First-principles data

| Compound | Space group | System | Theory | Remark | Result |
|---|---|---|---|---|---|
| NbTi3O8 | C2/m | - | revPBE | doubtful | density of states within about 0.4 eV of the Fermi energy 0.368 states/eV per atom |
| HfWV2O8 | Cmmm | spins ferromagnetic | r2SCAN | - | density of states within about 0.4 eV of the Fermi energy 0.426 states/eV per atom; near-E_F spin polarization 96.03 %; maximum spin magnetic moment on a single atom 1.680 Bohr magnetons |
| In3P2As | I-4m2 | - | MS2 | doubtful: it includes the strain energy of another functional's geometry | energy relative to the C222 ordering 0.430 meV per atom |
| ZrVC2 | C2/m | - | r²SCAN+rVV10 | doubtful: it includes the strain energy of another functional's geometry | E_f -0.7 eV atom⁻¹ |